1. gaseous Cu(NHMe), name: (methylamido)copper: binary-encounter-Bethe (BEB) theory on Hartree-Fock orbitals with an ωB97M-V threshold (remark: not checked against measurements; Hartree-Fock's electronic state may differ from DFT's) 8 eV total electron ionisation (EI) cross-section 0.0859 Å², 10 eV total electron ionisation (EI) cross-section 0.471 Å², 12 eV total electron ionisation (EI) cross-section 0.954 Å², 15 eV total electron ionisation (EI) cross-section 1.74 Å², 20 eV total electron ionisation (EI) cross-section 3.36 Å², 30 eV total electron ionisation (EI) cross-section 5.66 Å²
2. gaseous Al(OiPr)2, name: diisopropoxoaluminium: binary-encounter-Bethe (BEB) theory on Hartree-Fock orbitals with an ωB97M-V threshold (remark: not checked against measurements) 8 eV total electron ionisation (EI) cross-section 0.0512 Å², 10 eV total electron ionisation (EI) cross-section 0.409 Å², 12 eV total electron ionisation (EI) cross-section 0.782 Å², 15 eV total electron ionisation (EI) cross-section 2.33 Å², 20 eV total electron ionisation (EI) cross-section 6.78 Å², 30 eV total electron ionisation (EI) cross-section 13.7 Å²
3. gaseous W(C6H6)(CO)2, name: (benzene)dicarbonyltungsten: binary-encounter-Bethe (BEB) theory on Hartree-Fock orbitals with an ωB97M-V threshold (remark: not checked against measurements; Hartree-Fock's electronic state may differ from DFT's) 8 eV total electron ionisation (EI) cross-section 0.791 Å², 10 eV total electron ionisation (EI) cross-section 2.42 Å², 12 eV total electron ionisation (EI) cross-section 3.89 Å², 15 eV total electron ionisation (EI) cross-section 6.18 Å², 20 eV total electron ionisation (EI) cross-section 10.5 Å², 30 eV total electron ionisation (EI) cross-section 17.4 Å²
4. gaseous In(Me-amd), name: (N,N'-dimethylacetamidinato)indium: binary-encounter-Bethe (BEB) theory on Hartree-Fock orbitals with an ωB97M-V threshold (remark: not checked against measurements) 8 eV total electron ionisation (EI) cross-section 0.219 Å², 10 eV total electron ionisation (EI) cross-section 1.14 Å², 12 eV total electron ionisation (EI) cross-section 2.06 Å², 15 eV total electron ionisation (EI) cross-section 3.78 Å², 20 eV total electron ionisation (EI) cross-section 7.41 Å², 30 eV total electron ionisation (EI) cross-section 12.8 Å²
5. gaseous Mo(MeCp), name: (methylcyclopentadienyl)molybdenum: binary-encounter-Bethe (BEB) theory on Hartree-Fock orbitals with an ωB97M-V threshold (remark: not checked against measurements; Hartree-Fock's electronic state may differ from DFT's) 8 eV total electron ionisation (EI) cross-section 0.821 Å², 10 eV total electron ionisation (EI) cross-section 1.87 Å², 12 eV total electron ionisation (EI) cross-section 3.24 Å², 15 eV total electron ionisation (EI) cross-section 5.26 Å², 20 eV total electron ionisation (EI) cross-section 9.08 Å², 30 eV total electron ionisation (EI) cross-section 14.4 Å²
6. gaseous Ta(NH2)2, name: diamidotantalum: binary-encounter-Bethe (BEB) theory on Hartree-Fock orbitals with an ωB97M-V threshold (remark: not checked against measurements; Hartree-Fock's electronic state may differ from DFT's) 8 eV total electron ionisation (EI) cross-section 0.374 Å², 10 eV total electron ionisation (EI) cross-section 1.30 Å², 12 eV total electron ionisation (EI) cross-section 2.26 Å², 15 eV total electron ionisation (EI) cross-section 3.77 Å², 20 eV total electron ionisation (EI) cross-section 6.01 Å², 30 eV total electron ionisation (EI) cross-section 8.82 Å²
7. gaseous Co(SiH3)(CO)3, name: tricarbonyl(silyl)cobalt: binary-encounter-Bethe (BEB) theory on Hartree-Fock orbitals with an ωB97M-V threshold (remark: not checked against measurements; its ionization threshold is unsure; Hartree-Fock's electronic state may differ from DFT's) 8 eV total electron ionisation (EI) cross-section 0.0151 Å², 10 eV total electron ionisation (EI) cross-section 0.414 Å², 12 eV total electron ionisation (EI) cross-section 0.870 Å², 15 eV total electron ionisation (EI) cross-section 1.73 Å², 20 eV total electron ionisation (EI) cross-section 3.67 Å², 30 eV total electron ionisation (EI) cross-section 7.95 Å²
8. gaseous TiCl(NMe2)2, name: chlorobis(dimethylamido)titanium: binary-encounter-Bethe (BEB) theory on Hartree-Fock orbitals with an ωB97M-V threshold (remark: not checked against measurements; Hartree-Fock's electronic state may differ from DFT's) 8 eV total electron ionisation (EI) cross-section 0.161 Å², 10 eV total electron ionisation (EI) cross-section 0.491 Å², 12 eV total electron ionisation (EI) cross-section 1.15 Å², 15 eV total electron ionisation (EI) cross-section 3.16 Å², 20 eV total electron ionisation (EI) cross-section 7.78 Å², 30 eV total electron ionisation (EI) cross-section 14.6 Å²
9. gaseous Zr(SH)3, name: tris(sulfanyl)zirconium: binary-encounter-Bethe (BEB) theory on Hartree-Fock orbitals with an ωB97M-V threshold (remark: not checked against measurements; Hartree-Fock's electronic state may differ from DFT's) 8 eV total electron ionisation (EI) cross-section 0.0888 Å², 10 eV total electron ionisation (EI) cross-section 0.379 Å², 12 eV total electron ionisation (EI) cross-section 1.35 Å², 15 eV total electron ionisation (EI) cross-section 3.95 Å², 20 eV total electron ionisation (EI) cross-section 8.15 Å², 30 eV total electron ionisation (EI) cross-section 12.9 Å²
10. gaseous GaMe(dmae), name: (2-dimethylaminoethoxo)(methyl)gallium: binary-encounter-Bethe (BEB) theory on Hartree-Fock orbitals with an ωB97M-V threshold (remark: not checked against measurements) 8 eV total electron ionisation (EI) cross-section 0.368 Å², 10 eV total electron ionisation (EI) cross-section 0.770 Å², 12 eV total electron ionisation (EI) cross-section 1.35 Å², 15 eV total electron ionisation (EI) cross-section 2.76 Å², 20 eV total electron ionisation (EI) cross-section 6.57 Å², 30 eV total electron ionisation (EI) cross-section 12.6 Å²
11. gaseous MgO, name: magnesium monoxide: binary-encounter-Bethe (BEB) theory on Hartree-Fock orbitals with an ωB97M-V threshold (remark: not checked against measurements; spin-contaminated) 8 eV total electron ionisation (EI) cross-section 0.103 Å², 10 eV total electron ionisation (EI) cross-section 0.598 Å², 12 eV total electron ionisation (EI) cross-section 1.03 Å², 15 eV total electron ionisation (EI) cross-section 1.76 Å², 20 eV total electron ionisation (EI) cross-section 2.76 Å², 30 eV total electron ionisation (EI) cross-section 3.79 Å²
12. gaseous Si(SiH3), name: (silyl)silicon: binary-encounter-Bethe (BEB) theory on Hartree-Fock orbitals with an ωB97M-V threshold (remark: not checked against measurements) 8 eV total electron ionisation (EI) cross-section 0.0842 Å², 10 eV total electron ionisation (EI) cross-section 0.697 Å², 12 eV total electron ionisation (EI) cross-section 1.57 Å², 15 eV total electron ionisation (EI) cross-section 2.96 Å², 20 eV total electron ionisation (EI) cross-section 5.20 Å², 30 eV total electron ionisation (EI) cross-section 7.78 Å²
13. gaseous Ni(CO)(PH3), name: carbonyl(phosphine)nickel: binary-encounter-Bethe (BEB) theory on Hartree-Fock orbitals with an ωB97M-V threshold (remark: not checked against measurements; its ionization threshold is unsure; Hartree-Fock's electronic state may differ from DFT's) 8 eV total electron ionisation (EI) cross-section 0.123 Å², 10 eV total electron ionisation (EI) cross-section 0.350 Å², 12 eV total electron ionisation (EI) cross-section 0.777 Å², 15 eV total electron ionisation (EI) cross-section 1.61 Å², 20 eV total electron ionisation (EI) cross-section 3.61 Å², 30 eV total electron ionisation (EI) cross-section 6.81 Å²
14. gaseous InMe(NMe3), name: methyl(trimethylamine)indium: binary-encounter-Bethe (BEB) theory on Hartree-Fock orbitals with an ωB97M-V threshold (remark: not checked against measurements) 8 eV total electron ionisation (EI) cross-section 0.590 Å², 10 eV total electron ionisation (EI) cross-section 1.45 Å², 12 eV total electron ionisation (EI) cross-section 2.33 Å², 15 eV total electron ionisation (EI) cross-section 3.93 Å², 20 eV total electron ionisation (EI) cross-section 7.55 Å², 30 eV total electron ionisation (EI) cross-section 12.8 Å²
15. gaseous Si(NHMe), name: (methylamido)silicon: binary-encounter-Bethe (BEB) theory on Hartree-Fock orbitals with an ωB97M-V threshold (remark: not checked against measurements) 8 eV total electron ionisation (EI) cross-section 0.472 Å², 10 eV total electron ionisation (EI) cross-section 1.04 Å², 12 eV total electron ionisation (EI) cross-section 1.78 Å², 15 eV total electron ionisation (EI) cross-section 2.96 Å², 20 eV total electron ionisation (EI) cross-section 4.85 Å², 30 eV total electron ionisation (EI) cross-section 7.35 Å²
16. gaseous Mo(C4H6)(CO), name: (butadiene)(carbonyl)molybdenum: binary-encounter-Bethe (BEB) theory on Hartree-Fock orbitals with an ωB97M-V threshold (remark: not checked against measurements; Hartree-Fock's electronic state may differ from DFT's) 8 eV total electron ionisation (EI) cross-section 0.603 Å², 10 eV total electron ionisation (EI) cross-section 1.86 Å², 12 eV total electron ionisation (EI) cross-section 3.24 Å², 15 eV total electron ionisation (EI) cross-section 5.34 Å², 20 eV total electron ionisation (EI) cross-section 9.12 Å², 30 eV total electron ionisation (EI) cross-section 14.5 Å²
17. gaseous Si(OH)2(OMe), name: dihydroxo(methoxo)silicon: binary-encounter-Bethe (BEB) theory on Hartree-Fock orbitals with an ωB97M-V threshold (remark: not checked against measurements) 8 eV total electron ionisation (EI) cross-section 0.0147 Å², 10 eV total electron ionisation (EI) cross-section 0.255 Å², 12 eV total electron ionisation (EI) cross-section 0.476 Å², 15 eV total electron ionisation (EI) cross-section 1.03 Å², 20 eV total electron ionisation (EI) cross-section 2.81 Å², 30 eV total electron ionisation (EI) cross-section 6.06 Å²
18. gaseous Nb(NEt2)3, name: tris(diethylamido)niobium: binary-encounter-Bethe (BEB) theory on Hartree-Fock orbitals with an ωB97M-V threshold (remark: not checked against measurements; Hartree-Fock's electronic state may differ from DFT's) 8 eV total electron ionisation (EI) cross-section 0.580 Å², 10 eV total electron ionisation (EI) cross-section 1.53 Å², 12 eV total electron ionisation (EI) cross-section 2.91 Å², 15 eV total electron ionisation (EI) cross-section 6.57 Å², 20 eV total electron ionisation (EI) cross-section 15.8 Å², 30 eV total electron ionisation (EI) cross-section 29.7 Å²
19. gaseous CBrI2, name: bromodiiodomethyl radical: binary-encounter-Bethe (BEB) theory on Hartree-Fock orbitals with an ωB97M-V threshold (remark: not checked against measurements) 8 eV total electron ionisation (EI) cross-section 0.0445 Å², 10 eV total electron ionisation (EI) cross-section 0.342 Å², 12 eV total electron ionisation (EI) cross-section 1.55 Å², 15 eV total electron ionisation (EI) cross-section 4.23 Å², 20 eV total electron ionisation (EI) cross-section 8.22 Å², 30 eV total electron ionisation (EI) cross-section 12.8 Å²
20. gaseous AlMe2(NMe3), name: dimethyl(trimethylamine)aluminium: binary-encounter-Bethe (BEB) theory on Hartree-Fock orbitals with an ωB97M-V threshold (remark: not checked against measurements) 8 eV total electron ionisation (EI) cross-section 1.18 Å², 10 eV total electron ionisation (EI) cross-section 1.90 Å², 12 eV total electron ionisation (EI) cross-section 2.76 Å², 15 eV total electron ionisation (EI) cross-section 4.44 Å², 20 eV total electron ionisation (EI) cross-section 8.63 Å², 30 eV total electron ionisation (EI) cross-section 14.7 Å²
21. gaseous CoCp(NH3), name: ammine(cyclopentadienyl)cobalt: binary-encounter-Bethe (BEB) theory on Hartree-Fock orbitals with an ωB97M-V threshold (remark: not checked against measurements; Hartree-Fock's electronic state may differ from DFT's) 8 eV total electron ionisation (EI) cross-section 0.708 Å², 10 eV total electron ionisation (EI) cross-section 1.69 Å², 12 eV total electron ionisation (EI) cross-section 2.77 Å², 15 eV total electron ionisation (EI) cross-section 4.20 Å², 20 eV total electron ionisation (EI) cross-section 7.09 Å², 30 eV total electron ionisation (EI) cross-section 11.7 Å²
22. gaseous GaH2(NH3), name: amminedihydridogallium: binary-encounter-Bethe (BEB) theory on Hartree-Fock orbitals with an ωB97M-V threshold (remark: not checked against measurements) 8 eV total electron ionisation (EI) cross-section 0.390 Å², 10 eV total electron ionisation (EI) cross-section 0.882 Å², 12 eV total electron ionisation (EI) cross-section 1.48 Å², 15 eV total electron ionisation (EI) cross-section 2.49 Å², 20 eV total electron ionisation (EI) cross-section 3.92 Å², 30 eV total electron ionisation (EI) cross-section 5.88 Å²
23. gaseous GaMe2(NEtMe), name: (ethylmethylamido)dimethylgallium: binary-encounter-Bethe (BEB) theory on Hartree-Fock orbitals with an ωB97M-V threshold (remark: not checked against measurements) 8 eV total electron ionisation (EI) cross-section 0.0359 Å², 10 eV total electron ionisation (EI) cross-section 0.441 Å², 12 eV total electron ionisation (EI) cross-section 1.03 Å², 15 eV total electron ionisation (EI) cross-section 2.50 Å², 20 eV total electron ionisation (EI) cross-section 6.81 Å², 30 eV total electron ionisation (EI) cross-section 13.0 Å²
24. gaseous Rh(thd), name: (2,2,6,6-tetramethyl-3,5-heptanedionato)rhodium: binary-encounter-Bethe (BEB) theory on Hartree-Fock orbitals with an ωB97M-V threshold (remark: not checked against measurements; Hartree-Fock's electronic state may differ from DFT's; a ground state's spin is unsure; spin-contaminated) 8 eV total electron ionisation (EI) cross-section 0.256 Å², 10 eV total electron ionisation (EI) cross-section 0.868 Å², 12 eV total electron ionisation (EI) cross-section 1.96 Å², 15 eV total electron ionisation (EI) cross-section 4.88 Å², 20 eV total electron ionisation (EI) cross-section 12.2 Å², 30 eV total electron ionisation (EI) cross-section 23.4 Å²